Calculated properties

Task: estimate the rev-vdW-DF2 result for the reaction Al(N(CH3)2)(C2H5)* → Al(C2H5)* + N(CH3)2* on Al-terminated γ-TiAl(110) (remark: this method puts whole depositions too far uphill).
Answer: reaction energy (each species adsorbed separately) 0.20 eV

Q: What does RPBE give for a fully strained (unrelaxed in-plane) epitaxial V layer on Al(100) (remark: the same calculation in r2SCAN+rVV10 missed its lab check on wetting)?
A: The energy per atom to add monolayer 1 from the unstrained bulk metal (negative if it wets) is 0.82 eV, the energy per atom to add monolayer 2 from the unstrained bulk metal is -0.10 eV, the energy per atom to add monolayer 3 from the unstrained bulk metal is 0.04 eV, the change in surface energy from the first monolayer, against the bulk metal is 1.59 J/m², the binding energy per atom of the first monolayer against free atoms (positive if bound) is 4.01 eV and the energy per atom to bury the first monolayer under the substrate's top layer is -0.97 eV.

Task: estimate the r2SCAN on r2SCAN+rVV10 geometries result for the adsorbed product of the step N-H* + AlMe2Cl → N-AlMeCl* + CH4 on β-Si3N4(0001) termination carrying 6.0 NH2 + 6.0 NH per nm² (coverage 0.67 per nm²) (remark: the product may have lower forms).
Answer: shift of the vacuum level by the adsorbate (relative to the adsorbate-free surface) 0.59 eV

Task: estimate the ωB97M-V/SMD//B3LYP-D4 result for the first intermediate in the aqueous cleavage of the Si-N bond of Si(NH2)2F-NHSiH3 (a cluster model of silicon nitride) by water (helped by ethylenediamine) (3 further explicit waters, etchant at 1 mol/L, associative path; at this point: adduct).
Answer: Si-N Wiberg bond order (bond to the leaving group) 0.72, intrinsic atomic orbital charge on the central Si 1.78 e, intrinsic atomic orbital charge on the leaving N -1.18 e and Si-O Wiberg bond order (new bond) 0.40

Task: estimate the LAK on r2SCAN geometries result for an O atom (of a hydroxyl; neighbours Zn at 2.02 Å (which has 4 O), In at 2.12 Å (5 O); H at 0.978 Å; 0.98 Å from the defect) at interstitial H (charge +1; as a hydroxyl; nearest metals Zn at 2.4 Å, In at 2.4 Å, Zn at 2.6 Å, Ga at 2.7 Å and Zn at 2.9 Å) in amorphous In-Ga-Zn oxide (In:Ga:Zn = 2:2:1) (remark: such values missed their lab check; a learned potential made the glass).
Answer: quadrupole coupling C_Q of ¹⁷O 6.49 MHz and field-gradient asymmetry η 0.70

Task: estimate the ωB97M-V//ωB97X-D3(BJ) result for the gas-phase dissociative ionization e⁻ + (SiMe2OMe)2O → CH3Si(O)(CH3)OSi(CH3)2OCH3⁺ (rearranged) + CH3 + 2 e⁻ (parent molecule: 1,3-dimethoxytetramethyldisiloxane) (remark: not checked against measurements).
Answer: thermochemical threshold energy at 0 K 8.78 eV

Q: What does HSE06-D3(BJ)//r2SCAN+rVV10 give for the reaction O-[C3H9Si]* + AlEt3 → O-AlEt2* + [C3H9Si]Et (AlEt3 = triethylaluminium) at a full inhibitor layer of (dimethylamino)trimethylsilane (bound by SiMe3(NMe2) + H* → SiC3H9* + C2H7N; 2.8 per nm²), less one molecule per cell, on amorphous SiO2 with 4.1 OH per nm² (1.45 nm² cell) (remark: not checked against measurements; one patch of a glass that a learned potential made; the slab has a lower form)?
A: The transition-state energy (relative to the separated reactants) is 1.32 eV, the activation barrier (from the adsorbed state) is 2.39 eV, the reaction energy (from the separated reactants to the adsorbed products) is -1.38 eV and the reaction energy (from the separated reactants to the separated products) is -1.03 eV.

Task: estimate the HSE06 on r2SCAN+rVV10 geometries result for Sr replacing Zn at the 180° (21-30) DW in wurtzite-phase ZnO (an IDB* with a kink every 2½ cells, whose step moves those kinks, charge 0, one defect per 89 Å² of wall) (remark: not checked against measurements).
Answer: binding energy to the wall (positive if they attract) 0.090 eV and size of its energy difference between the two domains 0.001 eV

Q: What does HISS give for a Si dangling bond (backed by three Si) near the interface of Si2N2O on Si(001) (1.0 Å into the Si from interface 2, total charge 0, reaction: Si-H → bare Si + H on a nearby anion) (remark: one path at one site in one model; the same calculation in HSE06 missed its lab check)?
A: The forward barrier is 2.83 eV, the reverse barrier is 1.34 eV and the reaction energy (final less initial state) is 1.49 eV.

Task: estimate the a collision-limit estimate on ωB97M-V//PBE0-D3(BJ) result for the gas-phase reaction AlCl3 → AlCl2 + Cl (remark: not checked against measurements).
Answer: log10 of an upper bound on the high-pressure rate constant in s⁻¹ (200 °C) -36.6, log10 of an upper bound on the high-pressure rate constant in s⁻¹ (300 °C) -27.2 and log10 of an upper bound on the high-pressure rate constant in s⁻¹ (400 °C) -20.6

Q: What does ωB97M-V/C-PCM//B3LYP-D4 give for HF attack on Si(OH)F2-OH in water with cleavage of the Si-O bond (3 further explicit waters, etchant at 1 mol/L, associative path) (remark: this method missed its lab check; the change with temperature is unreliable)?
A: The log10 of the Eyring rate per bond in s⁻¹ (80 °C, 1 mol/L of etchant) is 5.6.

Q: What does ωB97M-V//ωB97X-D3(BJ) give for AsF⁺ formation from gas-phase AsFCl (e⁻ + AsFCl → AsF⁺ + Cl + 2e⁻) (remark: not checked against measurements)?
A: The thermochemical threshold energy at 0 K is 12.56 eV.

Q: What does r2SCAN+rVV10 give for polar orthorhombic (Pca21) Hf0.5Zr0.5O2 with Gd on 6.25% of the cation sites and compensating vacancies on 1.56% of the O sites (stress-free, one quasi-random Hf15Zr15Gd2O63 cell, single domain, axis 1 the long one and 3 along the polarization as counted from fluorite) (remark: not checked against measurements)?
A: The piezoelectric constant d33 is -2.7 pm/V, the piezoelectric constant d31 is -1.7 pm/V, the piezoelectric constant d32 is -2.8 pm/V, the piezoelectric constant d15 is -2.4 pm/V, the piezoelectric constant d24 is 7.5 pm/V and the piezoelectric constant d33,f of a clamped film (along c) is -4.16 pm/V.

Q: What does r2SCAN ΔSCF give for an O atom (bonded to 2 Zr at 2.08 to 2.28 Å and 2 Hf at 2.16 to 2.21 Å; 2.4 Å from the defect's centre; 4.1 Å into the orthorhombic Hf0.5Zr0.5O2 from the electrode's outer plane that the polarization points away from) at an O vacancy (3.8 Å into the orthorhombic Hf0.5Zr0.5O2 from the electrode's outer plane that the polarization points away from) in a stack of TiN(111)/orthorhombic Hf0.5Zr0.5O2/TiN(111) stack with 5.6 additional O atoms per nm² (remark: atoms' shifts narrowly missed their lab check; one small model of the interface; the oxide has a head-to-head domain wall; the shift's zero is unsure by a few tenths of an eV)?
A: The core-level O 1s binding-energy shift (relative to the mean line 3 to 5.5 Å from the metal in the orthorhombic Hf0.5Zr0.5O2 without the defect) is 0.03 eV.

Task: estimate the ωB97M-V without VV10//ωB97X-D3(BJ) result for gaseous GeHF2 (name: difluorogermyl radical).
Answer: dipole moment 2.64 D

Task: estimate the DFT (PBEsol) result for B1-phase Al0.75Sc0.25N with Hf occupying 6.25% of the cation sites and 2.08% of the cation sites vacant for charge compensation (stress-free, one quasi-random Al32Sc12Hf3N48 cell) (remark: not checked against measurements).
Answer: lattice constant a 4.212 Å